DFT results

GaAlGeSiAs2 [Pmn21] by r2SCAN → magnetization M 0.00 Bohr magnetons per atom
B2 Be1 C2 [Pbcn, #60] by r2SCAN → formation energy -0.04 eV atom⁻¹
Dy1 O19 Ta7(0001) surface [P$\bar{6}$c2, #188] by r2SCAN → specific surface energy 1.50 J/m^2
glaserite-type K$_{1.5}$Na$_{0.5}$MoO$_{4}$(01$\bar{1}$1) surface [P$\bar{3}$m1, #164] by r²SCAN+rVV10 → E$_{vac}$ − E$_{VBM}$ 5.45 eV
Cu1 N3 Si2 [Cmc2$_{1}$, #36] by MPB, on r²SCAN+rVV10 with the gap of HSE06 → shortest anomalous-dispersion wavelength λ$_{min}$ of a waveguide 558 nm
TiRuTe [F-43m], gap: HSE06, wavelength: 1550, thickness: 500 by an independent-particle absorption spectrum (r²SCAN+rVV10, shifted to HSE06's gap) → computed absorption onset relative to the band gap 0.43 eV, 1550 nm refractive index 4.11, birefringence Δn at 1550 nm 0.000
CuGe3Si [P-3m1] by SCAN → volume 19.6 Å³ per atom
Cu1 F4 N1 O1 [C2/m, #12] by r²SCAN+rVV10 → formation energy -1.22 eV atom⁻¹
B1 Nb1 Ru1(211) surface [Pmma, #51] by r2SCAN → specific surface energy 3.00 J/m^2
Ba2 O6 Pb1 Ti1 [Fm$\bar{3}$m, #225] by r2SCAN → electron effective mass for density of states calculations 0.78 m_0, valence-band DOS effective mass 6.79 m_0, minimum CB to CB+1 separation ΔE$_{min}$ around the CBM 1.58 eV, electron effective mass in the lightest direction 0.38 m_0, largest principal value of the conduction-band effective mass tensor 0.38 m_0, energy separation between the CBM and the opposite-spin conduction band edge 0.00 eV
ordered Mg$_{0.5}$Zn$_{0.5}$O [Pmc2$_{1}$, #26] by r²SCAN, for one domain at 0 K → magnitude of d$_{33}$ along [001] 15.5 pC/N
Fe1 Ni4 Ta2 [C2/m, #12] by r2SCAN → formation energy -0.22 eV atom⁻¹
H4 N4 Tc1 V1(100) surface [Pmma, #51] by r²SCAN+rVV10 → E$_{vac}$ − E$_{VBM}$ 2.76 eV
MgNi2Pb [Fm-3m] by r2SCAN → bulk modulus B 113 GPa
Hf6 N8 Ta1 [Fm$\bar{3}$m, #225] by isotropic Eliashberg theory in r²SCAN → isotropic Migdal–Eliashberg critical temperature 10.7 K
Mg1 Te8 [C2, #5] by HSE06 → computed band gap 0.96 eV
Ta2VRe2 [Cmcm] by r2SCAN → ρ 16.69 g/cc, decomposition energy ΔE$_{d}$ (compound minus competing phases) 43 meV/atom, cohesive energy per atom 7.45 eV atom⁻¹, total density of states (TDOS) at E$_{F}$ 0.27 per eV per atom
tungsten oxytetrachloride (WOCl$_{4}$) [I4, #79] by BSE on r²SCAN → oxygen K-edge XANES linear dichroic signal 6.27 Mb, Bethe-Salpeter exciton binding energy E$_{b}$ of the first O 1s absorption peak 1.8 eV
Ir3 Rh1 Ti2 Zn2 [Pn$\bar{3}$m, #224] by r2SCAN → ρ 13.44 g/cc, decomposition energy ΔE$_{d}$ (compound minus competing phases) 0 meV/atom, cohesive energy per atom 5.69 eV atom⁻¹, total density of states (TDOS) at E$_{F}$ 0.10 per eV per atom
Li1 O3 Sc2 [Cmmm, #65] by r2SCAN → magnetization M 0.00 Bohr magnetons per atom
Hg11 S12 Zn1 [P1, #1] by r2SCAN → formation energy -0.25 eV atom⁻¹
Mn3Al2Si4 [I4/mmm] by r²SCAN+rVV10 → modulus of rigidity (G) 154 GPa, modulus of elasticity 365 GPa
Al1 Ca2 Ge1 O6 [Fm$\bar{3}$m, #225] by r²SCAN+rVV10 → magnetization M 0.00 Bohr magnetons per atom
ordered Cs$_{1.5}$K$_{0.5}$ReN$_{3}$ [C2/m, #12] by r2SCAN → computed band gap 1.83 eV
Ge1 O4 Pb3 [I$\bar{4}$3m, #217] by r2SCAN → magnetization M 0.00 Bohr magnetons per atom
1T-hafnium diselenide [P$\bar{3}$m1, #164] by r²SCAN+rVV10 → formation energy -1.54 eV atom⁻¹
Re1 Si1 Ti2 [Ama2, #40] by PBEsol → formation energy -0.58 eV atom⁻¹
In2 Mg1 P4 Si1 [I$\bar{4}$2m, #121], carriers: electrons by PBEsol, with the gap widened to HSE06's → ε$_{∞}$ (scissor-corrected to the HSE06 gap) 8.4, static dielectric constant with the band gap corrected to the HSE06 value 11.3
Th3P4-type Th$_{3}$Sb$_{4}$, temperature: 600, bands: hse06, carriers: holes, doping: 19 by r²SCAN's bands fitted to HSE06's (with spin-orbit coupling) → HSE06 band gap of the underlying bands, including spin–orbit coupling 0.06 eV
Bi2 Cd1 O1 [Pmna, #53], wavelength: 1550, thickness: 10 by r²SCAN, from the optical spectrum → Drude plasma energy ħω_p 1.17 eV
Zr2Mo3Ge4 [P21/c] by r2SCAN → bulk modulus B 180 GPa
bismuth niobate (BiNbO$_{4}$) [Pnna, #52], (101) surface by r2SCAN → specific surface energy 0.71 J/m^2